First-principles data

| Compound | Space group | System | Method | Remark | Result |
|---|---|---|---|---|---|
| InP (indium(III) phosphide) | #216 | P-site C in the core of the 90° P-core Shockley partial, Burgers vector 1/6⟨112⟩, line along ⟨110⟩, glide plane (111), core structure: glide set, with the double-period reconstruction, one defect per 16.7 Å of line | r2SCAN | this method missed its lab check in Si; includes the potential of a charged line, which depends on the cell | defect–dislocation binding energy at E_F = E_V + 0.49 eV, positive for attraction 0.58 eV; defect–dislocation binding energy at E_F = E_V + 1.03 eV, positive for attraction 0.58 eV |
| B1 magnesia | - | titanium-sodium pair (Ti_Mg–Na_Mg), charge 0, spin 1/2, about Cs symmetry, nucleus: Na with 6 O at 2.19 to 2.24 Å, part of the defect, 2.97 Å from the atom with the most spin | DD-PBE0 on HSE06 geometries | - | ²³Na NQCC -0.47 MHz; spin-up minus spin-down electron count in the atom's Voronoi cell 0.001 electrons |